Simulation summary

## C22H19CuN3O5S (space group P1, #1)
r²SCAN+rVV10 results
energy separation between the spin-up and spin-down valence band maxima: 0.15 eV
energy of the other spin channel's band edge above the conduction band minimum: 0.31 eV

## CsH2Te (space group Cmcm, #63)
HSE06 hybrid DFT results
computed E_g^SOC: 0.00 eV

## Ni3Zn2 (space group R-3m)
r2SCAN meta-GGA results
EFG tensor eigenvalue V_zz for Zn: 1.84 ×10²¹ V/m²
EFG asymmetry (Zn): 0.00
absolute value of the nuclear quadrupole coupling constant of zinc: 5.43 MHz
highest ν_NQR(Zn): 1.63 MHz

## Mg3Pt2In (space group Cmmm)
r2SCAN meta-GGA results
bare Drude plasma energy: 6.08 eV
minimum Drude plasma frequency over polarization directions: 5.80 eV
lowest plasmon energy: 12.92 eV
−Re(ε)/Im(ε) at a wavelength of 633 nm: 0.81
opaque-surface solar absorptance α_sol: 29 %
luminous transmittance T_lum for a 10 nm thin film: 30 %